Formula  Space group  Case  Theory  Remark  Axial component b of the ¹⁰⁷Ag hyperfine tensor (A_∥ = A_iso + 2b) [MHz]
β-Si3N4  P63/m  Ag at an interstitial site, charge -2, spin 1/2, about Cs symmetry, nucleus: Ag with 6 N at 2.55 to 2.89 Å and 5 Si at 2.63 to 2.92 Å, part of the defect, 2.7 Å from the atom with the most spin  PBEsol on HSE06 geometries  transition-metal guests' couplings missed their lab check; this charge is never the stable one  0.80
4H-SiC  P63mc  substitutional Ag impurity at the Si site, 4H polytype, charge +1, spin 1, on the hexagonal site of Si, about C1 symmetry, nucleus: Ag with 4 C at 2.12 to 2.15 Å, part of the defect, 2.14 Å from the atom with the most spin  HSE06  transition-metal guests' couplings missed their lab check; the orbital term is left out, and may be large  11.0